First-principles data

ordered GaAs$_{0.875}$P$_{0.125}$ (space group F$\bar{4}$3m) was studied in r2SCAN, where its shear elastic modulus equals 49 GPa and its Young modulus equals 120 GPa.

Within r2SCAN+rVV10, zinc orthosilicate phase III is found to have a shear elastic modulus of 36 GPa and a Young modulus of 95 GPa.

Within r2SCAN, Be$_7$CuLi (space group I4$_1$md) is found to have a shear elastic modulus of 133 GPa and a Young modulus of 284 GPa.

Fe$_5$Nb$_4$Sb$_4$ (space group P$\bar{4}$3m) was studied in r2SCAN, where its shear elastic modulus equals 78 GPa and its Young modulus equals 201 GPa.

Within r2SCAN+rVV10, Mg3HgPo4 (space group P-43m) is found to have a shear elastic modulus of 11 GPa and a Young modulus of 29 GPa.

YVGe3 (space group P63/mmc) was studied in r2SCAN, where its shear elastic modulus equals 56 GPa and its Young modulus equals 141 GPa.

Cr$_2$FeTe$_4$ (space group C2/m) was studied in r2SCAN, where its shear elastic modulus equals 28 GPa and its Young modulus equals 71 GPa.

PdBa$_2$Cs$_6$ (space group P$\bar{3}$m1) was studied in r2SCAN+rVV10, where its shear elastic modulus equals 1 GPa and its Young modulus equals 3 GPa.

Li2In3Si2As (space group Imm2) was studied in r2SCAN, where its shear elastic modulus equals 39 GPa and its Young modulus equals 95 GPa.

Within r2SCAN+rVV10, Mo$_2$CS$_2$ (space group R$\bar{3}$m) is found to have a shear elastic modulus of 57 GPa and a Young modulus of 141 GPa.

Mg$_2$TlSbO$_6$ (space group P$\bar{1}$) was studied in r2SCAN+rVV10, where its shear elastic modulus equals 53 GPa and its Young modulus equals 140 GPa.

IrRhSe$_3$ (space group P2$_1$/c) was studied in r2SCAN+rVV10, where its shear elastic modulus equals 78 GPa and its Young modulus equals 200 GPa.

ordered Ge$_{0.75}$Si$_{0.25}$ (space group P3m1) was studied in r2SCAN, where its shear elastic modulus equals 60 GPa and its Young modulus equals 142 GPa.

WVO$_4$ (space group P$\bar{4}$2$_1$m) was studied in r2SCAN+U, where its shear elastic modulus equals 94 GPa and its Young modulus equals 250 GPa.

cadmium metatantalate (space group Pnma) was studied in r2SCAN, where its shear elastic modulus equals 67 GPa and its Young modulus equals 172 GPa.

Within r2SCAN, NaGdTaNbO7 (space group Imma) is found to have a shear elastic modulus of 102 GPa and a Young modulus of 251 GPa.